Calculated properties

| formula | space group | method | remark | effective mass of electrons [m0] |
|---|---|---|---|---|
| BaCaPH | P6$_3$mc | PBEsol | - | 1.70 |
| Rb$_4$BeAs$_2$ | R$\bar{3}$m | r²SCAN | - | 0.29 |
| AgBS$_2$ | C2/c | r²SCAN+D3(BJ) | doubtful: it relaxed to a cell whose proportions differ from the given one's by over 8% | 0.63 |
| Ag2GaAlO4 | I-4 | r²SCAN | - | 0.30 |
| MgCdZnS3 | R3m | LMBJ | - | 0.30 |
| CaTi2S5 | C2 | r²SCAN+rVV10 | doubtful: the gap is so narrow that the bands may be inverted | 1.41 |
| Pb$_3$ZnSe$_3$Te | R3m | r²SCAN | - | 0.24 |
| ordered AgZnInTe$_{1.5}$Se$_{1.5}$ | P1 | r²SCAN | doubtful: the gap is so narrow that the bands may be inverted | 0.07 |
| CsNaS | R$\bar{3}$m | mBEEF | - | 0.43 |
| KBaP | F$\bar{4}$3m | PBEsol+D3(BJ) | doubtful | 0.26 |
| BiSb$_3$Te$_4$I$_4$ | P3m1 | rVV10 | - | 0.48 |
| Y$_2$Sc$_2$InN$_5$ | Immm | HLE16 | - | 0.42 |
| ordered Zr$_2$Ni$_2$Al$_{0.5}$Ga$_{0.5}$Sb | I$\bar{4}$ | GAM | doubtful | 0.58 |
| BaBS$_3$ | P1 | AM05 | - | 1.26 |
| Ba$_2$CaTa$_2$O$_8$ | R$\bar{3}$m | r²SCAN | - | 0.46 |
| Ba$_2$HfPtO$_6$ | Fm$\bar{3}$m | r²SCAN-L | doubtful | 0.49 |
| AgZn$_2$GaS$_4$ | I$\bar{4}$2m | mBJ | - | 0.27 |
| ordered Sn$_{0.75}$Si$_{0.25}$O$_2$ | C2 | r²SCAN | - | 0.59 |
| HfZrN$_2$O | I4mm | optB88-vdW+U | doubtful | 0.36 |
| CaSn$_2$Se$_3$ | P$\bar{3}$m1 | SCAN+rVV10 | - | 0.18 |
| YScAu$_2$O$_6$ | P2/m | PBEsol | - | 2.96 |
| CdBe$_3$STe$_3$ | R3m | r²SCAN+rVV10 | doubtful | 0.28 |
| ordered Rb$_{0.5}$K$_{0.5}$NbO$_3$ | I4mm | r²SCAN+rVV10 | doubtful | 0.44 |
| ordered CuBS$_{0.5}$Te$_{1.5}$ | C2 | PBEsol | - | 0.39 |